Calculated properties

SiH2I2 adsorbed on Ni-terminated δ-Ni2Si(100) (axes b < a < c) precovered with 22.9 Ni per nm² (A = 1.05 nm²) was studied in RPBE//rev-vdW-DF2 (remark: the same calculation in rev-vdW-DF2 missed its lab check on clean surfaces; it may split as it lands; an adsorbate has partly split; an adsorbed state may be short-lived; it binds differently on the clean surface), where its adsorption energy relative to that on the clean surface (positive = destabilized) equals 1.07 eV. An O atom (bonded to 4 In; 3.61 Å from the defect) at interstitial H (charge -1; as a hydroxyl; nearest metals Ga at 2.5 Å, In at 2.6 Å, Zn at 2.6 Å, Zn at 3.0 Å and In at 3.1 Å) in a-In–Ga–Zn–O with cation ratio In:Ga:Zn = 3:2:1 was studied in HSE06 on r2SCAN geometries (remark: such values missed their lab check; a learned potential made the glass; it may ionize in a larger cell; metals trap two of the electrons, and in HSE06 such forms are almost never as stable as charge +1; includes a lasting rearrangement of the glass), where its ¹⁷O NMR quadrupolar coupling parameter C_Q equals -1.46 MHz. gaseous SbCl2Br (name: bromodichloroantimony) was studied in binary-encounter-Bethe (BEB) theory on G0W0 levels//ωB97X-D3(BJ) (remark: not checked against measurements), where its σ_ion (total, electron impact, 100 eV) equals 14.4 Å², its σ_ion (total, electron impact, 200 eV) equals 10.8 Å², its σ_ion (total, electron impact, 500 eV) equals 6.01 Å² and its σ_ion (total, electron impact, 1000 eV) equals 3.56 Å². praseodymium-doped Hf0.5Zr0.5O2 in the polar Pca2_1 phase, Pr on 18.8% of cation sites with compensating V_O on 4.69% of O sites (fully relaxed, one Hf13Zr13Pr6O61 SQS, uniform switching through the tetragonal P4_2/nmc structure) was studied in HSE06 on r2SCAN+rVV10 geometries (remark: not checked against measurements; the polar phase is strongly distorted; the tetragonal structure is distorted; the reversed state isn't stable), where its ΔE‡ to reach the t phase equals 7.8 meV per formula unit.